AuGeP [C2] / DFT (r2SCAN) / electron DOS mass m_de: 0.51 m_0 / CB effective density of states at room temperature: 9.1e+18 per cm³ / E_CB2 − E_CB1: 1.25 eV / effective hole mass: 0.25 m_0 / density-of-states mass m_d* for holes: 1.1 m_0 / effective valence band density of states (300 K): 2.8e+19 per cm³
NaCaBiF₆ [P3] / DFT (r2SCAN) / electron DOS mass m_de: 2.1 m_0 / CB effective density of states at room temperature: 7.4e+19 per cm³ / E_CB2 − E_CB1: 0.39 eV / effective hole mass: 1.9 m_0 / density-of-states mass m_d* for holes: 1.8 m_0 / effective valence band density of states (300 K): 5.9e+19 per cm³
C₁₆H₁₂CdCl₂N₄O₂ [C2/c] / r²SCAN+rVV10 / electron DOS mass m_de: 6.4 m_0 / CB effective density of states at room temperature: 4.1e+20 per cm³ / E_CB2 − E_CB1: 0.00 eV / effective hole mass: 21 m_0 / density-of-states mass m_d* for holes: 16 m_0 / effective valence band density of states (300 K): 1.6e+21 per cm³
SrCaCr₂O₈ [I4̄m2] / DFT (r2SCAN) / electron DOS mass m_de: 1.5 m_0 / CB effective density of states at room temperature: 4.5e+19 per cm³ / E_CB2 − E_CB1: 0.30 eV / effective hole mass: 5.3 m_0 / density-of-states mass m_d* for holes: 6.7 m_0 / effective valence band density of states (300 K): 4.3e+20 per cm³
Sr2VF6 [P21/c] / r²SCAN+U / electron DOS mass m_de: 0.34 m_0 / CB effective density of states at room temperature: 4.9e+18 per cm³ / energy of the next same-spin conduction band above the lowest conduction band: 1.10 eV / energy of the opposite-spin conduction band minimum above the CBM: 0.20 eV / density-of-states mass m_d* for holes: 30 m_0 / effective valence band density of states (300 K): 4.1e+21 per cm³
K4MgH6 [P4/mnc] / DFT (r2SCAN) / electron DOS mass m_de: 0.52 m_0 / CB effective density of states at room temperature: 9.5e+18 per cm³ / E_CB2 − E_CB1: 1.69 eV / effective hole mass: 3.8 m_0 / density-of-states mass m_d* for holes: 6.5 m_0 / effective valence band density of states (300 K): 4.2e+20 per cm³
Tl₂YNpO₆ [Fm3̄m] / DFT (r2SCAN) / electron DOS mass m_de: 25 m_0 / CB effective density of states at room temperature: 3.2e+21 per cm³ / E_CB2 − E_CB1: 0.79 eV / effective hole mass: 0.60 m_0 / density-of-states mass m_d* for holes: 1.6 m_0 / effective valence band density of states (300 K): 5.1e+19 per cm³
YAl2CmO6 [Imm2] / DFT (r2SCAN) / electron DOS mass m_de: 1.9 m_0 / CB effective density of states at room temperature: 6.8e+19 per cm³ / energy of the next same-spin conduction band above the lowest conduction band: 0.20 eV / energy of the opposite-spin conduction band minimum above the CBM: 0.08 eV / effective hole mass: 1.7 m_0 / density-of-states mass m_d* for holes: 1.0 m_0
GaAl₃As₄ [P4̄3m] / DFT (r2SCAN) / electron DOS mass m_de: 0.16 m_0 / CB effective density of states at room temperature: 1.6e+18 per cm³ / E_CB2 − E_CB1: 1.00 eV / effective hole mass: 0.47 m_0 / density-of-states mass m_d* for holes: 1.9 m_0 / effective valence band density of states (300 K): 6.3e+19 per cm³
C₁₄H₁₀N₄O₆ [P2₁/c] / r²SCAN+rVV10 / electron DOS mass m_de: 6.3 m_0 / CB effective density of states at room temperature: 4e+20 per cm³ / E_CB2 − E_CB1: 0.00 eV / effective hole mass: 9.2 m_0 / density-of-states mass m_d* for holes: 9.0 m_0 / effective valence band density of states (300 K): 6.7e+20 per cm³
Sr₂BiBr [R3̄m] / r²SCAN+rVV10 / electron DOS mass m_de: 0.22 m_0 / CB effective density of states at room temperature: 2.6e+18 per cm³ / E_CB2 − E_CB1: 1.60 eV / effective hole mass: 1.3 m_0 / density-of-states mass m_d* for holes: 1.9 m_0 / effective valence band density of states (300 K): 6.7e+19 per cm³
AlNb₃(AsO₄)₆ [R3] / DFT (r2SCAN) / electron DOS mass m_de: 8.0 m_0 / CB effective density of states at room temperature: 5.7e+20 per cm³ / E_CB2 − E_CB1: 0.01 eV / effective hole mass: 14 m_0 / density-of-states mass m_d* for holes: 14 m_0 / effective valence band density of states (300 K): 1.4e+21 per cm³
Rb₂BaNpS₄ [P2/m] / r²SCAN+rVV10 / electron DOS mass m_de: 8.0 m_0 / CB effective density of states at room temperature: 5.7e+20 per cm³ / energy of the next same-spin conduction band above the lowest conduction band: 0.00 eV / energy of the opposite-spin conduction band minimum above the CBM: 0.92 eV / effective hole mass: 2.0 m_0 / density-of-states mass m_d* for holes: 1.3 m_0
C₁₄H₁₄N₄O₄Zn [Cc] / r²SCAN+rVV10 / electron DOS mass m_de: 2.3 m_0 / CB effective density of states at room temperature: 8.8e+19 per cm³ / E_CB2 − E_CB1: 0.23 eV / effective hole mass: 20 m_0 / density-of-states mass m_d* for holes: 13 m_0 / effective valence band density of states (300 K): 1.2e+21 per cm³
Tl₂AgScCl₆ [R3̄] / r²SCAN+rVV10 / electron DOS mass m_de: 2.9 m_0 / CB effective density of states at room temperature: 1.3e+20 per cm³ / E_CB2 − E_CB1: 0.05 eV / effective hole mass: 1.9 m_0 / density-of-states mass m_d* for holes: 9.5 m_0 / effective valence band density of states (300 K): 7.3e+20 per cm³
KEuPS₄ [P2₁/m] / r²SCAN+rVV10 / electron DOS mass m_de: 0.90 m_0 / CB effective density of states at room temperature: 2.1e+19 per cm³ / energy of the next same-spin conduction band above the lowest conduction band: 0.31 eV / energy of the opposite-spin conduction band minimum above the CBM: 0.01 eV / density-of-states mass m_d* for holes: 16 m_0 / effective valence band density of states (300 K): 1.6e+21 per cm³
C₈H₁₀BLiO₁₀ [P1̄] / r²SCAN+rVV10 / electron DOS mass m_de: 18 m_0 / CB effective density of states at room temperature: 2e+21 per cm³ / E_CB2 − E_CB1: 0.01 eV / effective hole mass: 28 m_0 / density-of-states mass m_d* for holes: 13 m_0 / effective valence band density of states (300 K): 1.1e+21 per cm³
CrCl₃·6H₂O [C2/c] / r²SCAN+U+rVV10 / electron DOS mass m_de: 7.4 m_0 / CB effective density of states at room temperature: 5e+20 per cm³ / energy of the next same-spin conduction band above the lowest conduction band: 0.00 eV / energy of the opposite-spin conduction band minimum above the CBM: 0.85 eV / effective hole mass: 11 m_0 / density-of-states mass m_d* for holes: 10 m_0
Na₃InCl₆ [P3̄1c] / r²SCAN+rVV10 / electron DOS mass m_de: 0.77 m_0 / CB effective density of states at room temperature: 1.7e+19 per cm³ / E_CB2 − E_CB1: 0.37 eV / effective hole mass: 13 m_0 / density-of-states mass m_d* for holes: 20 m_0 / effective valence band density of states (300 K): 2.2e+21 per cm³
LaCu₃Te₃ [R3̄] / r²SCAN+rVV10 / electron DOS mass m_de: 1.6 m_0 / CB effective density of states at room temperature: 4.9e+19 per cm³ / E_CB2 − E_CB1: 0.24 eV / effective hole mass: 0.44 m_0 / density-of-states mass m_d* for holes: 0.83 m_0 / effective valence band density of states (300 K): 1.9e+19 per cm³
LiTaO3 [P4mm] / DFT (r2SCAN) / electron DOS mass m_de: 1.3 m_0 / CB effective density of states at room temperature: 3.6e+19 per cm³ / E_CB2 − E_CB1: 1.41 eV / effective hole mass: 1.7 m_0 / density-of-states mass m_d* for holes: 8.3 m_0 / effective valence band density of states (300 K): 6e+20 per cm³
BaCaAuBi [F-43m] / r²SCAN+rVV10 / electron DOS mass m_de: 0.99 m_0 / CB effective density of states at room temperature: 2.5e+19 per cm³ / E_CB2 − E_CB1: 0.95 eV / effective hole mass: 0.31 m_0 / density-of-states mass m_d* for holes: 1.5 m_0 / effective valence band density of states (300 K): 4.5e+19 per cm³
C₇H₁₃ClOPdS [P1̄] / r²SCAN+rVV10 / electron DOS mass m_de: 5.7 m_0 / CB effective density of states at room temperature: 3.4e+20 per cm³ / E_CB2 − E_CB1: 0.09 eV / effective hole mass: 12 m_0 / density-of-states mass m_d* for holes: 8.8 m_0 / effective valence band density of states (300 K): 6.6e+20 per cm³
Sr6Co5O15 [C2] / r²SCAN+U / electron DOS mass m_de: 9.3 m_0 / CB effective density of states at room temperature: 7.1e+20 per cm³ / energy of the next same-spin conduction band above the lowest conduction band: 0.02 eV / energy of the opposite-spin conduction band minimum above the CBM: 0.38 eV / effective hole mass: 28 m_0 / density-of-states mass m_d* for holes: 15 m_0
BaTmFe₄O₇ [P2₁] / r²SCAN+U / electron DOS mass m_de: 13 m_0 / CB effective density of states at room temperature: 1.2e+21 per cm³ / energy of the next same-spin conduction band above the lowest conduction band: 0.00 eV / energy of the opposite-spin conduction band minimum above the CBM: 0.16 eV / effective hole mass: 33 m_0 / density-of-states mass m_d* for holes: 14 m_0
EuSc₂Se₄ [Pnma] / DFT (r2SCAN) / electron DOS mass m_de: 0.95 m_0 / CB effective density of states at room temperature: 2.3e+19 per cm³ / energy of the next same-spin conduction band above the lowest conduction band: 0.08 eV / density-of-states mass m_d* for holes: 39 m_0 / effective valence band density of states (300 K): 6.2e+21 per cm³ / spacing between the uppermost valence band and the next one of like spin: 0.00 eV
TlAcBi2O6 [R3] / DFT (r2SCAN) / electron DOS mass m_de: 9.2 m_0 / CB effective density of states at room temperature: 7e+20 per cm³ / E_CB2 − E_CB1: 1.40 eV / effective hole mass: 6.0 m_0 / density-of-states mass m_d* for holes: 15 m_0 / effective valence band density of states (300 K): 1.4e+21 per cm³
AgCoPaO₄ [Imma] / r²SCAN+U / electron DOS mass m_de: 1.0 m_0 / CB effective density of states at room temperature: 2.5e+19 per cm³ / energy of the next same-spin conduction band above the lowest conduction band: 0.00 eV / effective hole mass: 5.3 m_0 / density-of-states mass m_d* for holes: 9.5 m_0 / effective valence band density of states (300 K): 7.4e+20 per cm³
perovskite MnVO3 [Pnma] / r²SCAN+U / electron DOS mass m_de: 3.0 m_0 / CB effective density of states at room temperature: 1.3e+20 per cm³ / energy of the next same-spin conduction band above the lowest conduction band: 0.62 eV / effective hole mass: 4.6 m_0 / density-of-states mass m_d* for holes: 4.9 m_0 / effective valence band density of states (300 K): 2.8e+20 per cm³
C₁₄H₁₈N₄O₄ [P2₁/c] / r²SCAN+rVV10 / electron DOS mass m_de: 11 m_0 / CB effective density of states at room temperature: 9e+20 per cm³ / E_CB2 − E_CB1: 0.00 eV / effective hole mass: 9.1 m_0 / density-of-states mass m_d* for holes: 13 m_0 / effective valence band density of states (300 K): 1.2e+21 per cm³
RbErSnTe3 [P21/m] / r²SCAN+rVV10 / electron DOS mass m_de: 1.0 m_0 / CB effective density of states at room temperature: 2.7e+19 per cm³ / E_CB2 − E_CB1: 0.38 eV / effective hole mass: 1.1 m_0 / density-of-states mass m_d* for holes: 2.4 m_0 / effective valence band density of states (300 K): 9.2e+19 per cm³
Li₃Eu₂NbN₄ [C2/c] / DFT (r2SCAN) / electron DOS mass m_de: 0.93 m_0 / CB effective density of states at room temperature: 2.2e+19 per cm³ / energy of the next same-spin conduction band above the lowest conduction band: 0.00 eV / energy of the opposite-spin conduction band minimum above the CBM: 0.32 eV / effective hole mass: 26 m_0 / density-of-states mass m_d* for holes: 18 m_0